Computed values

With DFT (r2SCAN), we obtain for BeB9O16H3 [P1] a formation energy per atom of -2.30 eV atom⁻¹.
With r2SCAN+U, we obtain for FeMnF5 [Pmma] a formation energy per atom of -2.74 eV atom⁻¹.